{"formula": "hydrogen-terminated silicon (100)-(2×1) with singly capped dimer atoms and 1.7 × 10¹⁴ cm⁻² of chlorine in place of hydrogen", "case": "recoil ejection of SiCl from the surface, kick along the outward normal to the group SiCl as a whole, which has 3 Si-Si bonds to the surface and whose Si lies 1.95 Å below the highest atom, 1.18 nm² cell at 0 K, one trajectory after a recoil of 10.16 eV", "xc": "r²SCAN molecular dynamics", "ΔE_pot at 9.44 fs [eV]": 0.97, "ΔE_pot at 19.55 fs [eV]": 2.86, "ΔE_pot at 32.52 fs [eV]": 4.90, "ΔE_pot at 47.51 fs [eV]": 6.13, "ΔE_pot at 65.11 fs [eV]": 6.94, "ΔE_pot at 87.11 fs [eV]": 7.46}
{"formula": "bare Mo(110) surface", "case": "one impact of a neutral 25 eV Ne atom, incident along the normal, on a line that passes 0.87 Å from Mo at the top and 0.84 Å from Mo 2.1 Å below the top, slab at 0 K, depths below the host's highest atom, negative above it", "xc": "r²SCAN molecular dynamics", "remark": "one trajectory, not a mean", "ΔE_pot at 33.5 fs [eV]": 7.61, "ΔE_pot at 45.8 fs [eV]": 5.74, "ΔE_pot at 51.4 fs [eV]": 5.80, "ΔE_pot at 57 fs [eV]": 5.48, "ΔE_pot at 68.1 fs [eV]": 5.80, "ΔE_pot at 112.5 fs [eV]": 7.71}
{"formula": "restructured form of amorphous SiO2 with F", "case": "one impact of a neutral 50 eV Ar atom, incident at 30° from the normal, on a line that passes 1.24 Å from O 2.6 Å below the top and 1.90 Å from Si 4.0 Å below the top, slab at 0 K, depths below the host's highest atom, negative above it", "xc": "r²SCAN molecular dynamics", "remark": "one trajectory, not a mean; a learned potential made the glass", "ΔE_pot at 26.2 fs [eV]": 5.22, "ΔE_pot at 29.8 fs [eV]": 7.81, "ΔE_pot at 45 fs [eV]": 6.13, "ΔE_pot at 65.4 fs [eV]": 14.12, "ΔE_pot at 94.7 fs [eV]": 13.17, "ΔE_pot at 117.7 fs [eV]": 12.05}
{"formula": "initially bare amorphous HfO2, then modified (O replaced by 2 F: 7.5 per nm²)", "case": "recoil ejection of HfF from the surface, kick along the outward normal to the group HfF as a whole, which has 6 Hf-F bonds to the surface and whose Hf lies 1.82 Å below the highest atom, 1.19 nm² cell at 0 K, one trajectory after a recoil of 8.571 eV", "xc": "r²SCAN molecular dynamics", "remark": "may be off, as the trajectory didn't conserve energy well; a learned potential made the glass", "ΔE_pot at 20.04 fs [eV]": 1.31, "ΔE_pot at 41.04 fs [eV]": 3.06, "ΔE_pot at 69.59 fs [eV]": 4.30, "ΔE_pot at 119.34 fs [eV]": 5.58, "ΔE_pot at 179.34 fs [eV]": 5.70, "ΔE_pot at 248.34 fs [eV]": 6.21}
{"formula": "(110)-oriented copper with 2.8 × 10¹⁴ sulfur atoms/cm² added to its bare surface", "case": "recoil ejection of S from the surface, kick along the outward normal to the S atom, which has 5 S-Cu bonds to the surface and is outermost, 0.72 nm² cell at 0 K, one trajectory after a recoil of 5.594 eV", "xc": "r²SCAN molecular dynamics", "ΔE_pot at 9.22 fs [eV]": 0.68, "ΔE_pot at 19.88 fs [eV]": 2.14, "ΔE_pot at 33.39 fs [eV]": 3.62, "ΔE_pot at 48.54 fs [eV]": 4.31, "ΔE_pot at 72.48 fs [eV]": 4.86, "ΔE_pot at 106.46 fs [eV]": 5.10}
{"formula": "(110)-oriented tungsten with 7.1 × 10¹⁴ fluorine atoms/cm² added to its bare surface", "case": "recoil ejection of W from the surface, kick along the outward normal to the W atom, which has 10 W-W and 2 W-F bonds to the surface and lies 1.55 Å below the highest atom, 0.85 nm² cell at 0 K, one trajectory after a recoil of 11.98 eV", "xc": "r²SCAN molecular dynamics", "ΔE_pot at 169.57 fs [eV]": 9.84, "ΔE_pot at 231.68 fs [eV]": 10.03, "ΔE_pot at 316.67 fs [eV]": 9.91}